crystal	space group	theory	result
Ag6MgY2	C2/m, monoclinic	r2SCAN	first-neighbor distance r(Ag–Ag) 2.83 Å; shortest Mg–Ag distance 2.90 Å; shortest Y–Ag distance 2.99 Å
TaMg2La3O9	P2_1/c, monoclinic	r2SCAN	shortest Ta–O distance 1.98 Å; shortest Mg–O distance 2.02 Å; shortest La–O distance 2.30 Å
Au2Mg2Sc	Pmmn, orthorhombic	r2SCAN	shortest Mg–Au distance 2.77 Å; shortest Sc–Au distance 2.80 Å
C8H10CoN4O6S2	P-1, triclinic	r2SCAN+rVV10	shortest O–H distance 0.98 Å; shortest N–H distance 1.03 Å; shortest C–H distance 1.08 Å; shortest C–O distance 1.27 Å; shortest C–N distance 1.35 Å; shortest C–S distance 1.69 Å
MgB12C2	C2/c, monoclinic	r2SCAN	shortest B–C distance 1.63 Å; first-neighbor distance r(B–B) 1.72 Å; shortest Mg–B distance 2.29 Å
DyLiP4O12	C2/c, monoclinic	r2SCAN	shortest P–O distance 1.49 Å; shortest Li–O distance 1.96 Å; shortest Dy–O distance 2.28 Å
Sn4IrRhEu2	Amm2, orthorhombic	r2SCAN	shortest Rh–Sn distance 2.72 Å; shortest Ir–Sn distance 2.75 Å; shortest Eu–Rh distance 3.09 Å; shortest Eu–Ir distance 3.10 Å
Cu3SnS4	I-42m	r2SCAN	shortest Cu–S distance 2.28 Å; shortest Sn–S distance 2.44 Å
Hf4C2PS	P-6m2, hexagonal	r2SCAN	shortest Hf–C distance 2.29 Å; shortest Hf–P distance 2.63 Å; shortest Hf–S distance 2.67 Å
Ni6VTi	P-6m2, hexagonal	r2SCAN	first-neighbor distance r(Ni–Ni) 2.43 Å; shortest Ti–Ni distance 2.50 Å; shortest V–Ni distance 2.50 Å
VInMgCl6	C2, monoclinic	r2SCAN+U+rVV10	shortest V–Cl distance 2.38 Å; shortest Mg–Cl distance 2.48 Å; shortest In–Cl distance 3.08 Å
AmRbGeS4	P2_1, monoclinic	r2SCAN+rVV10	shortest Ge–S distance 2.19 Å; shortest Am–S distance 2.83 Å; shortest Rb–S distance 3.30 Å